Simulation summary

Compound, Case, Theory, Remark, r_min(Re–Mo) measured from the solute [Å], Bader charge of the Re solute [e], Voronoi cell volume of the Re solute [Å3]
Re at the Mo(110)/N-terminated wurtzite AlN(000-1) coincidence interface, "lowest-energy site, one solute atom per 0.84 nm², 6:5 surface unit cell match, twist angle 19.5°, AlN strain 1.4% and -0.6%", r2SCAN meta-GGA, "an idealized interface, with no sites tried inside the AlN", 2.69, -0.78, 15.4